DFT-PBEsol gives orthorhombic SrYLiSe<sub>3</sub> (Cmcm) an electron effective mass m* of 0.46 m_0.

PBEsol+DMFT predicts that trigonal ZrNiAuAl (P-3m1) has a largest paramagnetic-state d-shell local moment at long times of 0.051 μB, a largest instantaneous d-electron local moment of 1.025 μB and a m*/m<sub>band</sub> of 1.097.

DFT-PBEsol gives rhombohedral Sr<sub>2</sub>Zn<sub>3</sub>Ge (R-3m) a bulk resistivity × MFP, c direction of 9.408 10⁻¹⁶ Ω m².

DFT-HSE06 predicts that monoclinic PdAg<sub>4</sub>Sn (C2/m) has a mean atomic volume of 17.9 Å³/atom.

DFT-r2SCAN gives orthorhombic ordered CaZn<sub>2</sub>Al<sub>1.5</sub>Ga<sub>0.5</sub> (C222) a mean atomic volume of 18.9 Å³/atom.

DFT-r2SCAN gives rhombohedral cadmium carbodiimide (CdCN<sub>2</sub>) (R-3m) a theoretical bandgap energy of 0.00 eV.

DFT-r2SCAN predicts that monoclinic Sr<sub>2</sub>PbS<sub>4</sub> (P2<sub>1</sub>/m) has a theoretical min. direct gap of 1.420 eV.

LMBJ predicts that rhombohedral ordered Cd<sub>0.6</sub>Zn<sub>0.4</sub>Se<sub>0.4</sub>Te<sub>0.6</sub> (R3m) has an electron effective mass m* of 0.17 m_0.